Calculated properties

According to r2SCAN+rVV10, a ZnBr2/SnS2 bilayer with CdI2-type ZnBr2 over SnS2, antiparallel, in AbC BaC stacking (bottom-up stacking notation, uppercase anions, strained into a commensurate 1×1 cell) (remark: not checked against measurements) has an energy referenced to the AbC AcB stacking order of 0.73 meV per unit cell, a van der Waals gap (distance between facing atomic planes) of 3.204 angstrom, a ΔV (top vacuum − bottom vacuum) of 93.1 mV, a rigid-layer shear mode frequency of 15.3 cm^-1, an interlayer breathing mode of rigid layers of 30.2 cm^-1 and an areal density of electrons transferred from the bottom to the top layer of -2.68 ×10¹² cm⁻².
According to r2SCAN+rVV10, a bilayer of BiTeBr (Te-Bi-Br from the bottom) with its upper layer shifted 5/12 of the cell's long diagonal from AbC CbA stacking (sites lettered from the bottom, anions in capitals, AbC AcB is at 1/3) (remark: not checked against measurements) has an energy referenced to the AbC AcB stacking order of 10.09 meV per unit cell, a van der Waals gap (distance between facing atomic planes) of 3.265 angstrom and a ΔV (top vacuum − bottom vacuum) of -1582.7 mV.
According to rev-vdW-DF2, PtSSe over SnS2 (Se, Pt and S planes from the bottom up) at the AbC AcB/AbC BaC midpoint stacking (bottom-up stacking notation, uppercase anions, strained into a commensurate 1×1 cell) (remark: not checked against measurements; sensitive to the choice of valence shells) has an energy referenced to the AbC AcB stacking order of 22.68 meV per unit cell and a van der Waals gap (distance between facing atomic planes) of 3.119 angstrom.
At the LDA level, a heterobilayer of SnSSe over PtSe2, stacked AbC BaC, with atomic planes Se, Sn, S from the bottom up in the upper layer (bottom-up stacking notation, uppercase anions, strained into a commensurate 1×1 cell) (remark: not checked against measurements) shows an energy referenced to the AbC AcB stacking order of -1.34 meV per unit cell, a van der Waals gap (distance between facing atomic planes) of 2.864 angstrom, a ΔV (top vacuum − bottom vacuum) of -299.7 mV, a rigid-layer shear mode frequency of 15.8 cm^-1 and an interlayer breathing mode of rigid layers of 30.3 cm^-1.
At the r2SCAN+rVV10 level, SnSSe over ZrS2 (Se, Sn and S planes from the bottom up) at the AbC AcB/AbC BaC midpoint stacking (bottom-up stacking notation, uppercase anions, strained into a commensurate 1×1 cell) (remark: not checked against measurements) shows an energy referenced to the AbC AcB stacking order of 19.25 meV per unit cell, a van der Waals gap (distance between facing atomic planes) of 3.225 angstrom and a ΔV (top vacuum − bottom vacuum) of -246.5 mV.
At the LDA level, a two-layer stack of MgCl2 atop SnS2 in the antiparallel registry lying halfway between AbC AcB and AbC BaC (bottom-up stacking notation, uppercase anions, strained into a commensurate 1×1 cell) (remark: not checked against measurements) shows an energy referenced to the AbC AcB stacking order of 11.29 meV per unit cell, a van der Waals gap (distance between facing atomic planes) of 3.097 angstrom and a ΔV (top vacuum − bottom vacuum) of 108.7 mV.
At the LDA level, a bilayer of SnSSe (S-Sn-Se from the bottom) midway between AbC AcB and AbC BaC stacking (stacking order: bottom → top, anions: uppercase) (remark: not checked against measurements) shows an energy referenced to the AbC AcB stacking order of 18.83 meV per unit cell, a van der Waals gap (distance between facing atomic planes) of 2.929 angstrom and a ΔV (top vacuum − bottom vacuum) of 488.2 mV.
At the optB86b-vdW level, an antiparallel bilayer of CdI2-type CaCl2 midway between AbC AcB and AbC BaC stacking (stacking order: bottom → top, anions: uppercase) (remark: not checked against measurements) shows an energy referenced to the AbC AcB stacking order of 16.90 meV per unit cell and a van der Waals gap (distance between facing atomic planes) of 3.075 angstrom.
At the r2SCAN+rVV10 level, an antiparallel bilayer of CdI2-type ZnBr2 with its upper layer shifted 5/12 of the cell's long diagonal from AbC CbA stacking (sites lettered from the bottom, anions in capitals, AbC AcB is at 1/3) (remark: not checked against measurements) shows an energy referenced to the AbC AcB stacking order of 6.19 meV per unit cell, a van der Waals gap (distance between facing atomic planes) of 3.351 angstrom and a ΔV (top vacuum − bottom vacuum) of 0.9 mV.
At the optB86b-vdW level, a bilayer of ZrSSe (Se-Zr-S from the bottom) on ZrSSe (S-Zr-Se from the bottom) midway between AbC AcB and AbC BaC stacking (sites lettered from the bottom, anions in capitals) (remark: not checked against measurements; sensitive to the choice of valence shells) shows an energy referenced to the AbC AcB stacking order of 13.84 meV per unit cell and a van der Waals gap (distance between facing atomic planes) of 3.167 angstrom.
At the LDA level, a heterobilayer of ZrSSe over ZrSe2, stacked AbC BaC, with atomic planes Se, Zr, S from the bottom up in the upper layer (bottom-up stacking notation, uppercase anions, strained into a commensurate 1×1 cell) (remark: not checked against measurements; rough, as the gap is nearly or fully closed) shows an energy referenced to the AbC AcB stacking order of 3.70 meV per unit cell, a van der Waals gap (distance between facing atomic planes) of 2.929 angstrom, a ΔV (top vacuum − bottom vacuum) of -59.7 mV, a rigid-layer shear mode frequency of 14.4 cm^-1 and an interlayer breathing mode of rigid layers of 36.4 cm^-1.